First-principles data

Q: What does r²SCAN give for Al₂MgB₂₈ [P1, #1]?
A: The volume per atom is 7.8 Å³/atom.

Task: estimate the r²SCAN+U result for RbYbCoO3 [Cmcm].
Answer: nearest-neighbour bond length d(Co–O) 1.92 Å, nearest-neighbour bond length d(Yb–O) 2.25 Å and nearest-neighbour bond length d(Rb–O) 2.97 Å

Q: What does r²SCAN+rVV10 give for C3H12N12O2 [P-1]?
A: The 2p-projected electron count per C site in the occupied bands is 2.3, the C 2p-band center vs. VBM (occupied states) is -5.80 eV, the 1s-projected electron count per H site in the occupied bands is 0.5, the H 1s-band center vs. VBM (occupied states) is -6.55 eV, the 2p-projected electron count per O site in the occupied bands is 4.5 and the O 2p-band center vs. VBM (occupied states) is -2.95 eV.

Q: What does r²SCAN give for Al₅SrBa₄Ge [P6̄m2, #187]?
A: The volume per atom is 30.6 Å³/atom.